Computed values

hexagonal Ba3Sb2P (space group P-62m); MACE-MPA-0 (machine-learned potential); cell volume per atom 39.9 Å3/atom